Formula & System & Method & Remark & Result \\
\hline
underdense amorphous InGaZnO$_4$ of density 4.75 g/cm³ & O atom (bonded to 2 In, 1 Ga and 1 Zn at 1.90 to 2.30 Å), quenched sample no. 2, free of defects & HSE06 on r²SCAN geometries & such values missed their lab check; a learned potential made the glass & quadrupole coupling C_Q of ¹⁷O -1.16 MHz \\
a-InGaZnO (In:Ga:Zn = 3:1:2) & O atom (bonded to 3 In and 1 Ga; 2.80 Å from the defect) at an O vacancy holding one H (charge +1; as H on metal; the missing O was bonded to 2 In, 1 Ga and 1 Zn; nearest metals In at 2.0 Å, In at 2.2 Å, Ga at 2.3 Å, Zn at 2.9 Å and Ga at 3.3 Å) & LAK on r²SCAN geometries & such values missed their lab check; a learned potential made the glass & quadrupole coupling C_Q of ¹⁷O -2.62 MHz \\
non-crystalline Ga-Zn oxide of metal composition Ga:Zn = 5:1 & O atom (bonded to 2 Ga and 1 Zn at 1.83 to 1.96 Å), quenched sample no. 1, free of defects & r²SCAN with semicore states & such values missed their lab check; a learned potential made the glass & quadrupole coupling C_Q of ¹⁷O 4.86 MHz \\
a-InGaZnO (In:Ga:Zn = 1:2:1) & O atom (bonded to 2 In and 1 Zn at 1.93 to 2.20 Å), quenched sample no. 1, free of defects & r²SCAN with semicore states & such values missed their lab check; a learned potential made the glass & quadrupole coupling C_Q of ¹⁷O 5.59 MHz \\
a-InGaZnO (In:Ga:Zn = 1:1:2) & O atom (bonded to 2 In and 1 Zn; 3.17 Å from the defect) at an O vacancy holding one H (charge +1; as H on metal; the missing O was bonded to 1 In, 1 Ga and 2 Zn; nearest metals Zn at 1.9 Å, Zn at 1.9 Å, In at 2.3 Å, Ga at 2.9 Å and Ga at 3.6 Å) & LAK on r²SCAN geometries & such values missed their lab check; a learned potential made the glass & quadrupole coupling C_Q of ¹⁷O 6.22 MHz \\
a-InGaZnO (In:Ga:Zn = 4:1:1) & O atom (bonded to 3 In and 1 Ga; 2.49 Å from the defect) at interstitial H (charge -1; as H on metal; nearest metals Zn at 1.6 Å, In at 1.8 Å, In at 3.0 Å, Ga at 3.2 Å and In at 3.2 Å) & DFT-r2SCAN & such values missed their lab check; a learned potential made the glass; usually not the lowest form at this charge & quadrupole coupling C_Q of ¹⁷O 2.43 MHz; field-gradient asymmetry η 0.66 \\
a-InGaZnO (In:Ga:Zn = 1:3:2) & O atom (bonded to 1 In and 2 Ga; 3.41 Å from the defect) at an O vacancy (charge 0; the missing O was bonded to 2 In, 1 Ga and 1 Zn; nearest metals In at 1.4 Å, Ga at 1.6 Å, In at 2.5 Å, Zn at 2.6 Å and Ga at 3.7 Å) & LAK on r²SCAN geometries & such values missed their lab check; a learned potential made the glass & quadrupole coupling C_Q of ¹⁷O 4.64 MHz \\
a-InGaZnO (In:Ga:Zn = 4:2:3) & O atom (bonded to 2 In and 1 Zn; to 3 In and 1 Zn without the defect; 1.71 Å from the defect) at interstitial H (charge +1; as a hydroxyl; nearest metals Zn at 2.3 Å, In at 2.6 Å, In at 2.6 Å, Zn at 2.6 Å and In at 3.0 Å) & DFT-r2SCAN & such values missed their lab check; a learned potential made the glass; the structure isn't a minimum in HSE06; includes a lasting rearrangement of the glass & quadrupole coupling C_Q of ¹⁷O 3.73 MHz; field-gradient asymmetry η 0.50 \\
amorphous In-Ga-Zn oxide (In:Ga:Zn = 1:3:6) & O atom (bonded to 3 Ga at 1.87 to 1.93 Å), defect-free, quenched sample 2 & LAK on r²SCAN geometries & such values missed their lab check; a learned potential made the glass & quadrupole coupling C_Q of ¹⁷O 4.92 MHz \\
amorphous In-Ga-Zn oxide (In:Ga:Zn = 2:1:1) & O atom (bonded to 1 In, 1 Ga and 1 Zn; 2.69 Å from the defect) at interstitial H (charge +1; as a hydroxyl; nearest metals Zn at 2.4 Å, In at 2.6 Å, Zn at 2.6 Å, Ga at 2.7 Å and In at 2.8 Å) & DFT-r2SCAN & such values missed their lab check; a learned potential made the glass; includes a lasting rearrangement of the glass & quadrupole coupling C_Q of ¹⁷O 5.54 MHz; field-gradient asymmetry η 0.20 \\
amorphous In-Ga oxide (In:Ga = 1:2) & O atom (bonded to 1 In and 2 Ga; 3.01 Å from the defect) at an O vacancy (charge 0; the missing O was bonded to 1 In and 2 Ga; nearest metals Ga at 1.6 Å, Ga at 1.8 Å, In at 2.2 Å, Ga at 3.2 Å and Ga at 3.5 Å) & LAK on r²SCAN geometries & such values missed their lab check; a learned potential made the glass & quadrupole coupling C_Q of ¹⁷O 3.76 MHz \\
amorphous-phase Ga$_2$O$_3$ & O atom (bonded to 3 Ga; 2.48 Å from the defect) at an O vacancy holding two H (charge +2; as one H on metal and a hydroxyl; the missing O was bonded to 3 Ga; nearest metals Ga at 1.8 Å, Ga at 1.8 Å, Ga at 2.6 Å, Ga at 3.1 Å and Ga at 3.5 Å) & LAK on r²SCAN geometries & such values missed their lab check; a learned potential made the glass & quadrupole coupling C_Q of ¹⁷O 5.41 MHz \\
a-InGaZnO (In:Ga:Zn = 5:1:3) & O atom (bonded to 1 In, 1 Ga and 2 Zn; 3.57 Å from the defect) at an O vacancy (charge 0; the missing O was bonded to 2 In and 2 Zn; nearest metals In at 1.4 Å, Zn at 1.8 Å, Zn at 2.6 Å, In at 2.6 Å and Zn at 3.1 Å) & HSE06 on r²SCAN geometries & such values missed their lab check; a learned potential made the glass; the sign means little, as η is near 1 & quadrupole coupling C_Q of ¹⁷O -1.43 MHz \\
non-crystalline In-Ga oxide of metal composition In:Ga = 1:1 & O atom (bonded to 1 In and 2 Ga at 1.86 to 2.14 Å), quenched sample no. 1, free of defects & LAK on r²SCAN geometries & such values missed their lab check; a learned potential made the glass & quadrupole coupling C_Q of ¹⁷O 4.12 MHz \\
a-InGaZnO (In:Ga:Zn = 2:3:1) & O atom (bonded to 2 In, 1 Ga and 1 Zn; 2.80 Å from the defect) at an O vacancy holding one H (charge -1; as H on metal; the missing O was bonded to 1 In and 2 Ga; nearest metals Ga at 1.8 Å, Ga at 1.8 Å, In at 2.1 Å, Ga at 3.6 Å and Ga at 3.6 Å) & HSE06 on r²SCAN geometries & such values missed their lab check; a learned potential made the glass; it may ionize in a larger cell; metals trap two of the electrons, and in HSE06 such forms are almost never as stable as charge +1 & quadrupole coupling C_Q of ¹⁷O 3.16 MHz \\
a-InGaZnO (In:Ga:Zn = 2:1:2) & O atom (bonded to 1 In, 1 Ga and 1 Zn; 3.34 Å from the defect) at interstitial H (charge -1; as a hydroxyl; nearest metals Ga at 2.3 Å, In at 2.4 Å, Zn at 2.7 Å, In at 2.7 Å and Zn at 2.8 Å) & DFT-r2SCAN & such values missed their lab check; a learned potential made the glass; it may ionize in a larger cell; metals trap two of the electrons, and in HSE06 such forms are almost never as stable as charge +1 & quadrupole coupling C_Q of ¹⁷O -5.58 MHz; field-gradient asymmetry η 0.83 \\
non-crystalline In-Zn oxide of metal composition In:Zn = 2:1 & O atom (bonded to 1 In and 3 Zn; 3.24 Å from the defect) at an O vacancy (charge +2; the missing O was bonded to 3 In; nearest metals In at 2.2 Å, In at 2.4 Å, In at 2.6 Å, In at 3.2 Å and Zn at 3.3 Å) & DFT-r2SCAN & such values missed their lab check; a learned potential made the glass & quadrupole coupling C_Q of ¹⁷O 1.68 MHz; field-gradient asymmetry η 0.13 \\
non-crystalline In-Ga oxide of metal composition In:Ga = 2:1 & O atom (bonded to 1 In and 2 Ga; 2.54 Å from the defect) at interstitial H (charge -1; as H on metal; nearest metals In at 1.9 Å, Ga at 2.4 Å, In at 2.6 Å, Ga at 2.9 Å and In at 3.0 Å) & LAK on r²SCAN geometries & such values missed their lab check; a learned potential made the glass; usually not the lowest form at this charge & quadrupole coupling C_Q of ¹⁷O 5.37 MHz \\